DFT (r2SCAN) predicts that Ca2SiS4 (Fddd) has a bulk-to-shear modulus ratio of 2.36, a compressional wave velocity of 5.87 km s⁻¹, a speed of sound (transverse waves) of 3.05 km s⁻¹, an average acoustic velocity of 3.41 km s⁻¹, a characteristic Debye temperature Θ of 351 K and a minimum lattice thermal conductivity κ$_{min}$ of 0.80 W/(m·K). DFT (r2SCAN) predicts that orthorhombic Sc$_2$SiP (Cmcm) (remark: metallic, and in good metals electrons carry most of the heat) has a bulk-to-shear modulus ratio of 1.48, a compressional wave velocity of 7.57 km s⁻¹, a speed of sound (transverse waves) of 4.51 km s⁻¹, an average acoustic velocity of 4.99 km s⁻¹, a characteristic Debye temperature Θ of 561 K and a minimum lattice thermal conductivity κ$_{min}$ of 1.3 W/(m·K). r2SCAN+rVV10 predicts that monoclinic Sn$_3$Te$_2$Se (C2/c) has a bulk-to-shear modulus ratio of 1.65, a compressional wave velocity of 3.70 km s⁻¹, a speed of sound (transverse waves) of 2.14 km s⁻¹, an average acoustic velocity of 2.38 km s⁻¹, a characteristic Debye temperature Θ of 228 K and a minimum lattice thermal conductivity κ$_{min}$ of 0.46 W/(m·K). DFT (r2SCAN) predicts that orthorhombic Mn$_5$Sn (Cmmm) (remark: metallic, and in good metals electrons carry most of the heat) has a bulk-to-shear modulus ratio of 1.65, a compressional wave velocity of 4.54 km s⁻¹, a speed of sound (transverse waves) of 2.63 km s⁻¹, an average acoustic velocity of 2.92 km s⁻¹, a characteristic Debye temperature Θ of 344 K and a minimum lattice thermal conductivity κ$_{min}$ of 0.85 W/(m·K). DFT (r2SCAN) gives Ca4La2As3O2 (I4/mmm) (remark: metallic, and in good metals electrons carry most of the heat) a bulk-to-shear modulus ratio of 1.64, a compressional wave velocity of 5.24 km s⁻¹, a speed of sound (transverse waves) of 3.04 km s⁻¹, an average acoustic velocity of 3.38 km s⁻¹, a characteristic Debye temperature Θ of 353 K and a minimum lattice thermal conductivity κ$_{min}$ of 0.78 W/(m·K). DFT (r2SCAN) gives GaTiSbO6 (P42nm) a bulk-to-shear modulus ratio of 1.95, a compressional wave velocity of 8.01 km s⁻¹, a speed of sound (transverse waves) of 4.42 km s⁻¹, an average acoustic velocity of 4.93 km s⁻¹, a characteristic Debye temperature Θ of 667 K and a minimum lattice thermal conductivity κ$_{min}$ of 1.9 W/(m·K). DFT (r2SCAN) predicts that orthorhombic Cu$_2$PS$_3$ (Imm2) (remark: metallic, and in good metals electrons carry most of the heat) has a bulk-to-shear modulus ratio of 2.23, a compressional wave velocity of 5.58 km s⁻¹, a speed of sound (transverse waves) of 2.96 km s⁻¹, an average acoustic velocity of 3.30 km s⁻¹, a characteristic Debye temperature Θ of 380 K and a minimum lattice thermal conductivity κ$_{min}$ of 0.95 W/(m·K). r2SCAN+rVV10 predicts that tetragonal Sn$_4$BiSb$_5$ (I4/mmm) (remark: metallic, and in good metals electrons carry most of the heat) has a bulk-to-shear modulus ratio of 1.92, a compressional wave velocity of 3.71 km s⁻¹, a speed of sound (transverse waves) of 2.06 km s⁻¹, an average acoustic velocity of 2.29 km s⁻¹, a characteristic Debye temperature Θ of 222 K and a minimum lattice thermal conductivity κ$_{min}$ of 0.46 W/(m·K). DFT (r2SCAN) predicts that tetragonal RhIr$_2$InB (P4/mmm) (remark: metallic, and in good metals electrons carry most of the heat) has a bulk-to-shear modulus ratio of 2.32, a compressional wave velocity of 5.13 km s⁻¹, a speed of sound (transverse waves) of 2.69 km s⁻¹, an average acoustic velocity of 3.00 km s⁻¹, a characteristic Debye temperature Θ of 370 K and a minimum lattice thermal conductivity κ$_{min}$ of 1.0 W/(m·K). r2SCAN+rVV10 gives monoclinic Mn$_2$HfTe$_4$ (C2/m) a bulk-to-shear modulus ratio of 1.81, a compressional wave velocity of 3.39 km s⁻¹, a speed of sound (transverse waves) of 1.91 km s⁻¹, an average acoustic velocity of 2.13 km s⁻¹, a characteristic Debye temperature Θ of 211 K and a minimum lattice thermal conductivity κ$_{min}$ of 0.45 W/(m·K). DFT (r2SCAN) predicts that tetragonal HfTiIr$_4$Zn$_2$ (P4/mmm) (remark: metallic, and in good metals electrons carry most of the heat) has a bulk-to-shear modulus ratio of 2.20, a compressional wave velocity of 4.92 km s⁻¹, a speed of sound (transverse waves) of 2.62 km s⁻¹, an average acoustic velocity of 2.92 km s⁻¹, a characteristic Debye temperature Θ of 355 K and a minimum lattice thermal conductivity κ$_{min}$ of 0.94 W/(m·K). r2SCAN+rVV10 gives orthorhombic BaSrZnSe$_3$ (Pnma) a bulk-to-shear modulus ratio of 1.78, a compressional wave velocity of 3.90 km s⁻¹, a speed of sound (transverse waves) of 2.21 km s⁻¹, an average acoustic velocity of 2.46 km s⁻¹, a characteristic Debye temperature Θ of 241 K and a minimum lattice thermal conductivity κ$_{min}$ of 0.50 W/(m·K). DFT (r2SCAN) gives ZrSn2O6 (P-31m) a bulk-to-shear modulus ratio of 1.99, a compressional wave velocity of 7.26 km s⁻¹, a speed of sound (transverse waves) of 3.98 km s⁻¹, an average acoustic velocity of 4.44 km s⁻¹, a characteristic Debye temperature Θ of 574 K and a minimum lattice thermal conductivity κ$_{min}$ of 1.6 W/(m·K). r2SCAN+rVV10 predicts that orthorhombic Y$_2$SeS$_2$ (Immm) has a bulk-to-shear modulus ratio of 2.00, a compressional wave velocity of 4.89 km s⁻¹, a speed of sound (transverse waves) of 2.68 km s⁻¹, an average acoustic velocity of 2.99 km s⁻¹, a characteristic Debye temperature Θ of 296 K and a minimum lattice thermal conductivity κ$_{min}$ of 0.63 W/(m·K). DFT (r2SCAN) predicts that monoclinic CaY$_2$Ni$_4$Ga$_2$ (C2/m) (remark: metallic, and in good metals electrons carry most of the heat) has a bulk-to-shear modulus ratio of 2.72, a compressional wave velocity of 4.79 km s⁻¹, a speed of sound (transverse waves) of 2.38 km s⁻¹, an average acoustic velocity of 2.67 km s⁻¹, a characteristic Debye temperature Θ of 304 K and a minimum lattice thermal conductivity κ$_{min}$ of 0.78 W/(m·K). DFT (r2SCAN) predicts that Ca3YRhO6 (R-3c) has a bulk-to-shear modulus ratio of 2.20, a compressional wave velocity of 6.48 km s⁻¹, a speed of sound (transverse waves) of 3.45 km s⁻¹, an average acoustic velocity of 3.85 km s⁻¹, a characteristic Debye temperature Θ of 492 K and a minimum lattice thermal conductivity κ$_{min}$ of 1.4 W/(m·K).